DFT results

Q: What does r2SCAN+rVV10 give for Ga2GeSb2Te5 in P-3m1?
A: The enthalpy of formation is -0.22 eV/atom.

Q: What does r2SCAN+rVV10 give for Cd4Mn2Ba3Sb6 in I4/mmm?
A: The enthalpy of formation is -0.67 eV/atom.